{"compound": "Ba2 N1 Nb1 O3", "space_group": "Imm2, no. 44", "method": "DFT-r2SCAN", "formation energy [eV per atom]": -2.6}
{"compound": "Ag1 Mg1 S3 Y1", "space_group": "P3m1, no. 156", "method": "DFT-PBEsol", "formation energy [eV per atom]": -1.4}
{"compound": "Ga3 Yb1", "space_group": "P63/mmc, no. 194", "method": "DFT-r2SCAN", "formation energy [eV per atom]": -0.5}
{"compound": "Cu1 Ge1 Y1", "space_group": "P63/mmc, no. 194", "method": "DFT-r2SCAN", "formation energy [eV per atom]": -0.8}
{"compound": "Al4 Bi2 O9", "space_group": "Pbam, no. 55", "method": "DFT-r2SCAN", "formation energy [eV per atom]": -2.7}
{"compound": "F6 Hg3 Sn1", "space_group": "Pnnm, no. 58", "system": "no spin", "method": "DFT-r2SCAN", "formation energy [eV per atom]": -1.9}
{"compound": "Ag2 O2 Pd1", "space_group": "Immm, no. 71", "method": "DFT-r2SCAN", "formation energy [eV per atom]": -0.3}
{"compound": "NdRuSi3", "space_group": "I4mm", "method": "DFT-r2SCAN", "formation energy [eV per atom]": -0.7}
{"compound": "Ca1 I4 Sn1", "space_group": "P21/m, no. 11", "method": "r2SCAN+rVV10", "formation energy [eV per atom]": -1.2}
{"compound": "Cl6 Cr1 K2", "space_group": "I4/mmm, no. 139", "method": "r2SCAN+rVV10", "formation energy [eV per atom]": -1.8}
{"compound": "Ce2 Mg1 Ni2", "space_group": "P4/mbm, no. 127", "method": "DFT-r2SCAN", "formation energy [eV per atom]": -0.2}
{"compound": "Nb3Re", "space_group": "P4/mmm", "method": "DFT-PBEsol", "formation energy [eV per atom]": -0.2}
{"compound": "B2 Ba1 Se4", "space_group": "Cccm, no. 66", "method": "r2SCAN+rVV10", "formation energy [eV per atom]": -0.9}
{"compound": "In3AlSe5S", "space_group": "Pm", "method": "r2SCAN+rVV10", "formation energy [eV per atom]": -0.8}
{"compound": "La3Ac3B2N7", "space_group": "Cm", "method": "r2SCAN+rVV10", "formation energy [eV per atom]": -1.5}
{"compound": "sodium fluoride", "space_group": "P42/mcm, no. 132", "method": "r2SCAN+rVV10", "formation energy [eV per atom]": -2.9, "observed": "NaF (villiaumite, Fm-3m): formation enthalpy -573.6 kJ/mol (298 K)"}
{"compound": "Cl3 Na1 O2 Sb2", "space_group": "C2/m, no. 12", "method": "r2SCAN+rVV10", "formation energy [eV per atom]": -1.5}
{"compound": "MgMo3SeS3", "space_group": "P1", "method": "DFT-r2SCAN", "formation energy [eV per atom]": -0.9}
{"compound": "Ba1 P1 Pt1", "space_group": "P213, no. 198", "method": "DFT-PBEsol", "formation energy [eV per atom]": -1.1}
{"compound": "B5 Ru2 W1", "space_group": "P3m1, no. 156", "method": "DFT-r2SCAN", "formation energy [eV per atom]": -0.3}
{"compound": "Li2Mg2Te3", "space_group": "R-3m", "method": "r2SCAN+rVV10", "formation energy [eV per atom]": -1.0}
{"compound": "potassium tetrafluoroaluminate", "space_group": "P-62m, no. 189", "method": "DFT (LDA)", "formation energy [eV per atom]": -3.6}
{"compound": "B2 F7 K1", "space_group": "Cm, no. 8", "method": "r2SCAN+rVV10", "formation energy [eV per atom]": -3.1}
{"compound": "CsHICl", "space_group": "Pbcm", "method": "r2SCAN+rVV10", "formation energy [eV per atom]": -1.2}